Computed values

G0W0@ωB97X-D3(BJ)//ωB97X-D3(BJ) run on gaseous SiFCl2, name: dichlorofluorosilyl radical (remark: not checked against measurements) finished: negative of the energy of occupied level 7 relative to vacuum, counted from the highest, degenerate levels grouped = 14.3 eV, negative of the energy of occupied level 8 relative to vacuum, counted from the highest, degenerate levels grouped = 14.6 eV, negative of the energy of occupied level 9 relative to vacuum, counted from the highest, degenerate levels grouped = 16.1 eV, negative of the energy of occupied level 10 relative to vacuum, counted from the highest, degenerate levels grouped = 16.6 eV, negative of the energy of occupied level 11 relative to vacuum, counted from the highest, degenerate levels grouped = 16.8 eV, negative of the energy of occupied level 12 relative to vacuum, counted from the highest, degenerate levels grouped = 19.2 eV
G0W0@ωB97X-D3(BJ)//ωB97X-D3(BJ) run on gaseous InMe(NCO), name: (isocyanato)(methyl)indium (remark: not checked against measurements) finished: negative of the energy of occupied level 7 relative to vacuum, counted from the highest, degenerate levels grouped = 14.9 eV, negative of the energy of occupied level 8 relative to vacuum, counted from the highest, degenerate levels grouped = 15.6 eV, negative of the energy of occupied level 9 relative to vacuum, counted from the highest, degenerate levels grouped = 15.8 eV, negative of the energy of occupied level 10 relative to vacuum, counted from the highest, degenerate levels grouped = 16.8 eV, negative of the energy of occupied level 11 relative to vacuum, counted from the highest, degenerate levels grouped = 22.3 eV, negative of the energy of occupied level 12 relative to vacuum, counted from the highest, degenerate levels grouped = 24.9 eV